clean Ru(0001) surface, reaction RuO4 → RuO3* + O* at a full inhibitor layer of trichloro(propyl)silane (bound by Si(nPr)Cl3 → SiC3H7Cl* + 2 Cl*; 1.3 per nm²), less one molecule per cell,, slab cell with a surface area of 1.57 nm² / r2SCAN+rVV10 (remark: not checked against measurements) / E(adsorbed products) − E(separated reactants): -5.53 eV
1L PtSe2 on 1L HfSe2 in parallel orientation with AbC BcA registry, stacking written from the bottom layer up, anion sites capitalized, lattice mismatch fully accommodated by strain / rev-vdW-DF2 (remark: not checked against measurements) / E_VBM − E_vac (top side): -5.676 eV / conduction band minimum relative to the top vacuum level: -5.219 eV
the reaction CHOH* → HCO* + H* on Si-terminated NbSi2(10-12) / optB88-vdW//rev-vdW-DF2 (remark: the same calculation in rev-vdW-DF2 missed its lab check; the surface itself rearranges) / intrinsic activation energy of the surface step, from the adsorbed reactant: 0.48 eV
a single Rh adatom on θ-TaN(0001), with a full layer of NH in the places of the next N, unreacted with the surface / RPBE (remark: the same calculation in r2SCAN+rVV10 missed its lab check; an idealized termination) / adatom binding energy E_b, free-atom reference (positive = bound): 0.92 eV
the reaction CHNCH2CH2N* → NCH2CH2N* + CH* on Al/Ni-terminated NiAl(110) / optB88-vdW//rev-vdW-DF2 (remark: not checked against measurements) / reaction energy for separately adsorbed reactants and products: -0.20 eV
RuH(PF3) adsorbed on Al-terminated RuAl(100) / r2SCAN+rVV10//rev-vdW-DF2 (remark: the same calculation in rev-vdW-DF2 missed its lab check) / E_form using solid Ru and HF, PH3 and H2 gases as references: -2.55 eV
the gas-phase dissociative electron attachment e⁻ + SnCp(OH) → Sn(OH)⁻ + Cp / r2SCAN-D4//ωB97X-D3(BJ) (remark: not checked against measurements) / thermochemical threshold E_th(0 K): 1.64 eV
Ge (Fd-3m) with Ga on 1.56% of the Ge sites (6.8×10²⁰ cm⁻³), periodic array of neutral dopants, at the undoped r2SCAN lattice, no spin-orbit coupling, conduction band edge taken at L / TASK on r2SCAN geometries (remark: not checked against measurements) / free holes per dopant: 1
amorphous Ga2O3, O atom (bonded to 3 Ga at 1.88 to 1.90 Å) (the highest in coupling of 3 such), quenched, defect-free, sample ID 1 / r2SCAN with semicore states (remark: such values missed their lab check; a learned potential made the glass) / oxygen-17 quadrupolar coupling C_Q: 6.14 MHz
nitrogen substituting for oxygen in amorphous indium gallium oxide with In:Ga = 1:2, 3-fold O site, pre-defect distances 1.94/1.97 Å to Ga and 2.19 Å to In / DD-PBE0 (remark: a learned potential made the glass; not checked against measurements, and a related check on crystals missed; one site in one model) / (1+/1−) charge transition level below the CBM: 1.41 eV / (1+/1−) charge transition level above the VBM: 2.58 eV
dissociative attachment of a free electron to HOI (gas phase, products OH⁻ and I) / ωB97M-V//ωB97X-D3(BJ) (remark: not checked against measurements) / thermochemical threshold E_th(0 K): 0.23 eV
m-ZrO2 (-111) slab in vacuum (P21/c, 5 cation layers), clean slab / one-shot HSE06 on r2SCAN+rVV10 orbitals and geometries (remark: this method missed its lab check; the k-mesh can miss a band edge) / ionisation potential from the bulk valence band maximum averaged over the two faces: 7.89 eV
TiN in Fm-3m, free-standing 1.19 nm diameter [100] nanowire, 50 atoms per repeat, as Ti25N25, 300 K, current along the wire / PBEsol on rescaled r2SCAN geometries (remark: not checked against measurements) / ballistic conductance at -0.2 eV relative to the Fermi level: 14.8 G₀ / ballistic conductance at -0.1 eV relative to the Fermi level: 15.3 G₀ / ballistic conductance at +0.1 eV relative to the Fermi level: 15.4 G₀ / ballistic conductance at +0.2 eV relative to the Fermi level: 14.1 G₀
amorphous SiCN:H with a hydrogen content of 39 at.% (simulation cell Si36N22C28H54), reaction Si-C + CH3OH → Si-OCH3 + H-C of one molecule with one Si-C bond, TS geometry, one site chosen for a low TS energy (before reaction: bond length 1.92 Å, Si under attack bound to 2 N and 2 C, departing C bound to 1 H and 3 Si at 93°, 102° and 146° from the bond) / r2SCAN+rVV10 (remark: the glass is a bond-switching model) / imaginary frequency (rest of the glass fixed): 871 1/cm / Si–C distance (attacked atom to leaving atom): 2.23 Å / distance between the attacked Si and the O of the molecule: 1.89 Å / d(O_molecule–H_transferred): 1.10 Å / distance between the leaving C and the transferred H: 1.48 Å
monoclinic HfO2(001) after amination, with 3.8 bridging NH2 and 3.8 bridging OH per nm², etch step HBr(g) → Br (on 1 Hf) + H (on 1 O) (HBr splitting its H-Br bond, starting over Hf and O), A = 1.06 nm² per surface cell / rev-vdW-DF2//r2SCAN+rVV10 (remark: not checked against measurements; the surface is metastable, as it has a lower form) / ΔE_rxn (separated reactants → product): -1.25 eV
beta-SiC, K interstitial / DD-RSH-CAM (remark: a lower state may be missing; this method missed its lab check on levels) / emission FWHM at 300 K for hole capture in charge state 0: 0.32 eV